DFT results

At the ωB97M-V/C-PCM//B3LYP-D4 level, the process H2O2 + Si(OH)3(OSiF(OH)2) → SiF(OH)2(OOH) + Si(OH)4 in the aqueous phase (1 molar in pure water, molecules treated as undissociated, explicit solvent omitted) (remark: checked against only a few measurements) shows a Gibbs energy of reaction at 25 °C of 32.4 kJ/mol.
According to DFT (r2SCAN), a Zn atom (bonded to 4 O; 3.61 Å from the defect) at an O vacancy holding one H (charge -1; as H on metal; the missing O was bonded to 2 In and 2 Ga; nearest metals Ga at 1.8 Å, Ga at 2.2 Å, In at 2.3 Å, In at 2.3 Å and Ga at 3.4 Å) in amorphous In-Ga-Zn oxide (In:Ga:Zn = 4:1:1) (remark: such values missed their lab check; a learned potential made the glass; the structure isn't a minimum in HSE06; it may ionize in a larger cell; metals trap two of the electrons, and in HSE06 such forms are almost never as stable as charge +1; the sign means little, as η is near 1) has a quadrupole coupling C_Q of ⁶⁷Zn of -20.0 MHz and a field-gradient asymmetry η of 0.93.